orthorhombic YGaAl2N4 [#25], +3.6% uniaxial strain parallel to [010] | r²SCAN | longest Al–neighbour distance in the first coordination sphere: 1.988 angstrom | mean transverse strain ε_trans: -1.649 %
orthorhombic Na4Au2PSb [#38] | GGA-PBEsol | atomic volume: 23.2 A^3/atom
tetragonal Al5P2As3 [#119], ε_biax = -1% in the (110) plane | r2SCAN+D3(BJ)-ATM | average high-frequency dielectric constant: 7.825 | mean long-wavelength refractive index: 2.797
Ga5Al3TeSe7 [P3m1], -2.25% biaxial strain in the (0001) plane | rVV10 | frequency of the lowest Γ-point optical mode (negative values denote imaginary frequencies): 12.16 1/cm
triclinic ZrWSn2Se4S4 [#2] | r²SCAN | mean nearest-neighbour (NN) distance of selenium for a coordination number of 3: 2.703 angstrom
tetragonal Rb2MnF4 [#139] | HSE | ρ: 3.964 g cm⁻³ | average distance from each atom to its closest neighbor: 2.317 angstrom | lattice parameter a: 4.259 angstrom | unit cell dimension c: 13.94 angstrom | mean first-shell distance at the F site: 2.124 angstrom; vs experimental value: density 3.95 g/cm³ (K2NiF4 type, 293 K, pycnometry), a = 4.25, c = 13.92 Å (tetragonal, X-ray powder diffraction)
hexagonal Y3AuAl3Ge2 [#189] | OFR2 | atomic volume: 19.8 A^3/atom
HfScIn [P4/nmm] | PET-OMat-S (machine-learned potential) | bulk modulus K: 74 GPa
BeTe [Fm-3m] | r²SCAN | formation energy: 0.12 eV per atom
orthorhombic VW3 [#71] | LAK | D(E) averaged from about 0.2 eV below to about 0.2 eV above E_F: 0.365 states/eV per atom | average band velocity magnitude at E_F: 7.022 10⁵ m/s
hexagonal Ga2AlP3 [#186] | r²SCAN | frequency of the lowest Γ-point optical mode (negative values denote imaginary frequencies): 50.64 1/cm | mean κ_lat (T = 300 K): 58.34 W/mK | κ_L (⊥ c, 300 K): 65.08 W/mK | κ_L,c(300 K): 44.87 W/mK | mean phonon thermal conductivity κ_ph at 300 K, excluding phonon-isotope scattering: 60.12 W/mK
monoclinic IrSnSe4 [#12], ε_biax = -0.8% in the (100) plane | rVV10 | D(E) averaged from about 0.2 eV below to about 0.2 eV above E_F: 0.679 states/eV per atom | energy relative to the unstrained structure: 1.352 meV per atom | mean biaxial stress (tension positive): -1.089 GPa
B2 CoAl [Pm-3m] | vdW-DF-cx | atomic volume: 11.3 A^3/atom
tetragonal Sc4Co [#87], ε_biax = +0.5% in the (100) plane | HSE | D(E) averaged from about 0.2 eV below to about 0.2 eV above E_F: 0.793 states/eV per atom | energy relative to the unstrained structure: 0.030 meV per atom | mean biaxial stress (tension positive): 0.288 GPa
cubic CmPt2 [#227] | HSE | net spin moment: 2.37 μ_B/atom
tetragonal Cu2SnGeTe4 [#121] | MACE-MPA-0 (machine-learned potential) | frequency of the lowest Γ-point optical mode (negative values denote imaginary frequencies): 18.52 1/cm